ordered Sn0.5Ge0.25Si0.25 (space group P21/m, #11), (010) slab, H-capped slab of thickness 4.3 Å by SevenNet-0+D3(BJ) (machine-learned potential) -> surface energy referenced to the bulk and molecular H2 0.314 J m-2